- missing oxygen atom in amorphous In-Ga-Zn oxide with In, Ga and Zn in the atomic ratio 3:1:1, independent structural model 7 with 168 atoms: DD-PBE0 (remark: a learned potential made the glass; not checked against measurements; the highest saddle's energy is only estimated; corrected for the glass's own relaxation) macroscopic migration barrier, highest saddle on the easiest long-range path minus deepest-site energy, q = +2 1.15 eV
- 5-atom W cluster on bare β-Si3N4(0001), lowest total energy among the structures sampled, no cluster-surface reaction: PBEsol (remark: the same calculation in r2SCAN+rVV10 missed its lab check; an atom lies within the surface; the intact adatom is only metastable; the surface is metastable, as it has a lower form; the flat form isn't level) energy per atom to break the cluster up completely into isolated adatoms on the surface -0.03 eV, energy to remove one atom from the cluster as an isolated adatom -0.36 eV
- solid La(iPr-guan)3, molecular crystal, space group C2/c, 4 formula units per primitive cell, hypothetical packing copied from the Nd analogue: PBE0-D4//rev-vdW-DF2 (remark: the same calculation in rev-vdW-DF2 missed its lab check on differences between like compounds) electronic sublimation energy (no vibrational corrections) 124.4 kJ mol⁻¹, sublimation enthalpy at 298 K from the static energy with a −2RT correction 119.5 kJ mol⁻¹, D4 dispersion correction to the static sublimation energy 158.8 kJ mol⁻¹
- H2 adsorbate on the CoSi(100) slab with mixed Co–Si termination and a pre-existing H adlayer of 17.9 atoms/nm², supercell area of 1.17 nm²: optB88-vdW//rev-vdW-DF2 (remark: the same calculation in rev-vdW-DF2 missed its lab check on clean surfaces) adsorption energy E_ads (negative = bound) -0.09 eV
- rhodium silicide (RhSi) in Pnma, Y_Si defect: r2SCAN q_Bader(Y) 1.62 e, atomic magnetic moment of yttrium 0 μB, relaxation volume ΔV_rel 14.7 Å^3, closest Y-Rh contact 2.62 Å, closest Y-Si contact 2.89 Å
- wurtzite AlN in P63mc, O on N's site next to Si on Al's site, charge -1, spin 1/2, about Cs symmetry, nucleus: Al with 1 O at 1.82 Å and 3 N at 1.90 to 1.98 Å, 2.87 Å from the atom with the most spin, mean of 2 alike: PBEsol on HSE06 geometries (remark: the isotropic part lacks core polarization) ²⁷Al isotropic hyperfine coupling constant 76.6 MHz, axial part b of the aluminum-27 hyperfine interaction (A∥ = A_iso + 2b) 9.76 MHz
- aqueous cleavage of the Zn-O bond of Zn(OH)(H2O)2-OIn(OH)2(H2O) (a cluster model of an oxide of In, Ga, Zn or Sn, such as IGZO or ITO) by HF with H3O⁺, via initial addition of the incoming ligand to the metal, 1 M etchant as a preformed complex, 3 added explicit waters: ωB97M-V/C-PCM//B3LYP-D4 (remark: this method missed its lab check; the metal has fewer neighbors than in many solids, so may react far more easily than its film; the metal may hold too few waters; ωB97M-V's barriers on metals are below measured ones; forms with a further bridge, which can be much lower, were left out) free energy of activation ΔG_act (25 °C, max. rise from reactants or any prior minimum) 37.7 kJ mol⁻¹, log10(k_Eyring/s⁻¹) per bond at 25 °C with 1 mol/L pre-associated etchant 6.2
- a shorted capacitor of polar (Pca21) Hf0.5Zr0.5O2 (001) between W(110) electrodes, 8 cation planes thick, ordered alloy, bcc W strained to fit the film, abrupt single-domain model, polarization counted from cubic fluorite, with Nb in place of the metal of the electrode's first plane at its top interface, polarized away from the top interface: r2SCAN+rVV10 (remark: not checked against measurements) out-of-plane zero-field polarization of the structure at the film center, relative to cubic fluorite 62.3 μC/cm², dielectric displacement at the film centre 64.6 μC/cm², perpendicular strain ε_⊥ at the centre of the film, measured from bulk with the same in-plane lattice -0.4 %, average out-of-plane polar cation–anion displacement in the bulk 0.29 Å